Computed values

Q: What does harmonic transition-state theory on rev-vdW-DF2 give for the reaction cyclo[CH₂CH₂CH₂CH₂CH₂CH₂]* → cyclo[CH₂CH₂CH₂CH₂CH₂CH]* + H* on Al-terminated RuAl(100) (remark: this method missed its lab check on barriers)?
A: The log10 kf(200 °C) in s⁻¹ is -1.4, the log10 kf(300 °C) in s⁻¹ is 1.0, the log10 kf(400 °C) in s⁻¹ is 2.6, the log10 of the reverse rate coefficient in s⁻¹ per surface site at 300 °C, for unit coverages of the reacting species is 1.6 and the log10 of the fraction of gas-phase collisions with the surface that lead to reaction at 300 °C is -10.5.

Task: estimate the rev-vdW-DF2 result for Mo(PhEt)2 adsorbed on Mo(110) (PhEt: ethylbenzene) (remark: this method missed its lab check on binding energies).
Answer: Gibbs adsorption energy within the harmonic approximation at 200 °C and 10 Pa -0.86 eV, Gibbs adsorption energy within the harmonic approximation at 300 °C and 10 Pa -0.56 eV and Gibbs adsorption energy within the harmonic approximation at 400 °C and 10 Pa -0.27 eV

Q: What does DFT-LDA give for wurtzite Al0.67Sc0.33N with Mg on 2.08% of the cation sites and Hf on 2.08% of the cation sites (stress-free, one quasi-random Al30Sc16HfMgN48 cell, single domain) (remark: not checked against measurements)?
A: The piezoelectric constant e33 is 3.00 C/m², the piezoelectric constant e31 is -0.82 C/m², the piezoelectric constant e15 is -0.25 C/m² and the e31,f is -3.25 C/m².

Task: estimate the r2SCAN meta-GGA result for an In atom (bonded to 5 O; 2.57 Å from the defect) at an O vacancy holding two H (charge +2; as one H on metal and a hydroxyl; the missing O was bonded to 3 In; nearest metals In at 1.9 Å, In at 2.1 Å, In at 2.3 Å, In at 3.1 Å and Ga at 3.3 Å) in amorphous In-Ga-Zn oxide (In:Ga:Zn = 2:1:1) (remark: not checked against measurements; a learned potential made the glass; without the cell's charged background, about 0.2 eV higher per unit of positive charge; with the core hole its sign may differ).
Answer: In 1s BE shift (initial state only) vs. mean In BE of the defect-free film 0.12 eV and initial-state chemical shift of the In 1s XPS binding energy from the same atom's defect-free value 0.20 eV

Task: estimate the B3LYP-D4/C-PCM with no outer waters result for aqueous [Cu(C3H5NO2S)(H2O)]⁻ (distorted T-shaped, singlet, ligand bound by 1 amine N and 1 thiol S; ligand, in any protonation state: L-cysteinate).
Answer: highest vibrational wavenumber in the harmonic approximation 3826 cm^-1

Task: estimate the rev-vdW-DF2//r2SCAN+rVV10 result for the reaction PhCOOH → C7H5O2* + H* (by C-H scission; PhCOOH = benzoic acid) on bare tungsten(110) (1.13 nm² cell) (remark: r2SCAN+rVV10 missed its lab check on barriers).
Answer: ΔE‡ (from the adsorbed state) 0.93 eV and transition-state energy relative to the separated reactants -2.83 eV

Task: estimate the scalar-relativistic r2SCAN result for an isolated Li⁰–Cr⁰ atom pair (lowest electronic state found, relative to the separate atoms) (remark: not checked against measurements).
Answer: energy relative to the separated atoms at R = 0.3 Å 701.4 eV, energy relative to the separated atoms at R = 0.35 Å 478.5 eV, energy relative to the separated atoms at R = 0.4 Å 337.8 eV, energy relative to the separated atoms at R = 0.45 Å 246.4 eV, energy relative to the separated atoms at R = 0.5 Å 184.9 eV and energy relative to the separated atoms at R = 0.6 Å 110.8 eV

Task: estimate the ωB97M-V/SMD//B3LYP-D4 result for the NH₃-assisted Ge-Si hydrolysis step in aqueous etching of SiGe (modeled by the GeH₂(SiH₃)-SiH₃ cluster) (3 further explicit waters, etchant at 1 mol/L, direct path with no adduct) (remark: this method missed its lab check; ωB97M-V's barriers for Ge and SiGe are far above those from measured etch rates).
Answer: gas-phase ΔEel part of the activation Gibbs energy at 25 °C 124.4 kJ/mol, continuum solvation contribution to the Gibbs energy of activation at 25 °C -12.2 kJ/mol, contribution of the zero-point energy change to the free energy of activation at 25 °C -8.4 kJ/mol, ΔH‡_thermal (25 °C, excl. ZPE) -0.4 kJ/mol and entropic contribution (−TΔS‡) to the Gibbs free energy of activation at 25 °C 51.0 kJ/mol

Task: estimate the RPBE//r2SCAN+rVV10 result for the reaction Al* + 3 F* + 2 SiH4(g) → AlH2F(g) + 2 SiH3F(g) at the added Al atom (originally bonded to 5 F) on α-AlF3(01-12) with one added AlF3 unit (1.92 nm² cell) (remark: r2SCAN+rVV10 missed its lab check on which materials etch).
Answer: total reaction energy per atom removed 2.96 eV

Q: What does r2SCAN+rVV10 give for one Mo atom adsorbed on two Ag monolayers grown pseudomorphically on Ru(0001) (remark: a lower site may have been missed; the added element's arrangement is assumed)?
A: The nearest-neighbor Ag distance at the saddle point of the minimum-barrier hop is 2.76 angstrom, the transition-state height above the clean surface's topmost atom, for the lowest-barrier hop is 2.25 angstrom, the q_Bader at the saddle point of the easiest hop is 0.43 e and the absolute value of the Hirshfeld-projected spin moment on the adatom, easiest-hop TS is 4.52 Bohr magnetons.

Task: estimate the transition-state theory with Eckart tunneling on ωB97M-V//ωB97X-D3(BJ) result for the gas-phase ligand-exchange reaction Rh(CH₂CHCH₂)(CO)₂ + SiH₃N(CH₃)₂ → Rh(N(CH₃)₂)(CO)₂ + SiH₃CH₂CHCH₂ (remark: not checked against measurements).
Answer: log10 of the fraction of collisions leading to reaction at 100 °C (high-pressure limit) -25.2, log10 of the fraction of collisions leading to reaction at 200 °C (high-pressure limit) -21.5, log10 of the fraction of collisions leading to reaction at 300 °C (high-pressure limit) -19.0 and log10 of the fraction of collisions leading to reaction at 400 °C (high-pressure limit) -17.2

Q: What does ωB97X-D3(BJ) give for gaseous Ti(NHMe)4⁺ (doublet, cation of: tetrakis(methylamido)titanium)?
A: The Hirshfeld charge on Ti is 0.58 e, the least positive Hirshfeld charge on one methylamido ligand is 0.02 e, the most positive Hirshfeld charge on one methylamido ligand is 0.35 e, the spin population (Hirshfeld) of the titanium atom is -0.05, the lowest Hirshfeld spin population on one methylamido ligand is 0.02 and the highest Hirshfeld spin population on one methylamido ligand is 0.90.

Task: estimate the HSE06 ΔSCF on r2SCAN geometries result for an O atom (neighbours In at 2.01 Å (which has 5 O), In at 2.06 Å (5 O), In at 2.12 Å (6 O); 2.94 Å from the defect) at an O vacancy (charge +2; the missing O was bonded to 4 In; nearest metals In at 2.5 Å, In at 2.6 Å, In at 2.6 Å, In at 2.8 Å and In at 3.3 Å) in amorphous In2O3 (remark: not checked against measurements; a learned potential made the glass; without the cell's charged background, about 0.2 eV higher per unit of positive charge).
Answer: O 1s core-level binding energy shift relative to the O average in the defect-free film 0.12 eV

Task: estimate the RPBE on rescaled r2SCAN geometries result for a freestanding 1.1-nm-thick (111)-oriented thin film of cubic Rh (Fm3̄m) (5 atomic layers, with 8 N atoms/nm² adsorbed in an ordered layer on the top face, 300 K, current along [10-1]) (remark: not checked against measurements; functionals differ widely on its moments).
Answer: Sharvin conductance per unit width with EF shifted by -0.2 eV 21.0 G₀/nm, Sharvin conductance per unit width with EF shifted by -0.1 eV 23.1 G₀/nm, Sharvin conductance per unit width with EF shifted by +0.1 eV 20.7 G₀/nm and Sharvin conductance per unit width with EF shifted by +0.2 eV 20.2 G₀/nm

Task: estimate the PBE0-D3(BJ)/SMD//B3LYP-D4 result for the aqueous cleavage of the Ga-O bond of Ga(OH)2(H2O)-OGa(OH)2(H2O) (a cluster model of Ga2O3) by F⁻ (3 further explicit waters, etchant at 1 mol/L, a path on which the metal first binds the new group) (remark: this method missed its lab check; includes the metal's uptake of water; the metal may hold too few waters; forms with a further bridge, which can be much lower, were left out).
Answer: Gibbs energy change ΔG for forming the prereaction complex from the separated reactants at 25 °C -5.9 kJ/mol, G_rel of the 1st TS (forming Ga–F bond, 25 °C, zero at separated reactants) 28.8 kJ/mol, Gibbs energy with respect to the infinitely separated reactants of the intermediate with the bond intact and a new group other than water coordinated to the metal at 25 °C -17.3 kJ/mol, relative free energy of TS2 at 25 °C (Ga-O cleavage, separated reactants taken as zero) 9.9 kJ/mol and Gibbs free energy change from the separated reactants to the product complex at 25 °C -7.8 kJ/mol

Q: What does B3LYP-D4/C-PCM with no outer waters give for aqueous [In(C3H4N2)(H2O)5]³⁺ (octahedral, singlet, ligand bound by 1 ring N, protonated at ring N; ligand, in any protonation state: pyrazole) (remark: a structure keeps a stray imaginary mode)?
A: The highest vibrational wavenumber in the harmonic approximation is 3792 cm^-1.